crystal & system & functional & remark & adsorption energy, defined as E(adsorbate/surface) − E(surface) − E(free adsorbate) [eV] \\
\hline
Sn(NMe2)4 adsorbed on amorphous SiO2 with 4.1 OH per nm² & molecularly adsorbed at 0.69 per nm² & HSE06-D3//r2SCAN+rVV10 & the same calculation in r2SCAN+rVV10 missed its lab check; one small patch, and a learned potential made the glass; the surface is metastable, as it has a lower form; at best metastable, as a reacted form is lower in r2SCAN+rVV10 & -1.62 \\